Computed values

According to r2SCAN, the La₂NbO₁₀RbTi₂(103) surface (space group P4mm) has a surface energy of 1.01 J/m².

According to r2SCAN with the coupling to phonons, ζ-C₃Ta₄ (space group R-3m) has a Sommerfeld coefficient γ in r2SCAN of 4.30 mJ/(mol K²).